formula	space group	case	theory	Ta-Al bond length (most elongated bond of this type) under a shear strain of 17.5% [Å]
tantalum trialuminide (TaAl<sub>3</sub>)	I4/mmm	D022 lattice held at a constant hydrostatic tension of 2 GPa and sheared along [010] on (001), other stresses relaxed, stress and strain counted from the hydrostatically loaded state	r²SCAN	3.244